We ran r2SCAN meta-GGA on Sn2Si2O7 (P-1, no. 2) and found that its VB1–VB2 splitting is 0.03 eV.